First-principles data

* reaction Ru(Me-amd)2(CO)2(g) + 4 H2O(g) → Ru(s) + 4 HCN(g) + 6 CO(g) + 11 H2(g), Me-amd: N,N'-dimethylacetamidinate: r2SCAN+rVV10//rev-vdW-DF2 (remark: this method missed its lab check, putting depositions too far uphill) electronic reaction energy 17.84 eV, reaction free energy with each gas at 1 bar (200 °C) 4.70 eV, reaction free energy with each gas at 1 bar (300 °C) 2.55 eV, reaction free energy with each gas at 1 bar (400 °C) 0.37 eV
* reaction CuCl* + Si(CH3)3* → Cu* + SiCl(CH3)3* on Cu(111): rev-vdW-DF2 (remark: this method puts whole depositions too far uphill) reaction energy (each species adsorbed separately) 0.19 eV